First-principles data

compound & case & method & remark & ground-state QTAIM charge of As [e] & final-state Bader charge of As, including the core-hole charge [e] \\
\hline
pristine GaAs (110) facet & surface As atom (bonded to 2 Ga and As; 1.0 Å above the adsorbate-free surface's top heavy atom) beside reacted SF6 (split into F3S (with no bond to the surface) and 3 × F (on Ga)), adsorbate coverage of 0.74 per nm² & r2SCAN on r2SCAN+rVV10 geometries & other products may be lower & -0.28 & -0.43 \\